Simulation summary

We ran r²SCAN+rVV10 on WMoO6 [P21/c] and found that its shear modulus is 49 GPa and its Young's modulus is 121 GPa.

We ran r²SCAN+D4 on BiRh₂Sb [#11] and found that its shear modulus is 49 GPa and its Young's modulus is 132 GPa.

We ran r²SCAN+rVV10 on Y₂BaTe₄ [#62] and found that its shear modulus is 23 GPa and its Young's modulus is 58 GPa.

When Sn₃Ni₄Sb [#25] is calculated with r²SCAN+rVV10, the shear modulus is 61 GPa and the Young's modulus is 158 GPa.